Simulation summary

## trivanadium silicide (space group I4̄), in the Nb₃Si lattice
r²SCAN results
density of electronic states g(E) within roughly 0.4 eV on either side of the Fermi level: 1.095 states/eV per atom

## MgHg3S2Se2 (space group R3m), +2% biaxial strain in the (0001) plane
MACE-MPA-0 (machine-learned potential) results
E(ε) − E(0): 5.583 meV/atom
average in-plane stress (tensile positive): 1.573 GPa

## Ga₄AlN₂As₃ (space group R3m), under 5 GPa
MS-B86bl results
density of electronic states g(E) within roughly 0.2 eV on either side of the Fermi level: 0.061 states/eV per atom

## CuSiNS (space group R3m)
PET-MAD-S 1.6 (machine-learned potential) results
remark: without LO-TO splitting
highest phonon wavenumber at q = 0 (without LO–TO splitting): 1324 1/cm

## YZnIn (space group P6₃/mmc)
AM05 results
density of electronic states g(E) within roughly 0.2 eV on either side of the Fermi level: 0.574 states/eV per atom

## LaFe₄Al₈ (space group I4/mmm), (001) plane strained biaxially by -1.5%
r2SCAN+rVV10 results
remark: doubtful
E(ε) − E(0): 6.174 meV/atom
average in-plane stress (tensile positive): -4.311 GPa

## BaPrAlO4 (space group I4mm)
PBEsol results
magnetization M: 0.3 Bohr magnetons per atom

## In₃GaP₃Sb (space group Amm2)
PBEsol results
formation enthalpy: -0.2 eV per atom